Calculated properties

[r²SCAN] ScPtPdZn (I-4m2): V/N = 15.7 Å3/atom
[PBEsol] NiAu2Zn2 (C2/m): V/N = 14.3 Å3/atom
[BLYP] Cs3Rb2CuSb2 (R-3m): V/N = 46.5 Å3/atom
[HSE06] CdZn2S2Te (P3m1): V/N = 24.7 Å3/atom
[MACE-MPA-0 (machine-learned potential)] Sc4Ni6SnGe3 (Pm): V/N = 15.6 Å3/atom
[MEAM (force field)] FeCo4Ni2 (Cm): V/N = 11.2 Å3/atom
[MEAM (force field)] Pt5Cu (C2/m): V/N = 14.6 Å3/atom
[SevenNet-0 (machine-learned potential)] Y3Ni2Ag3 (P-62m): V/N = 20.5 Å3/atom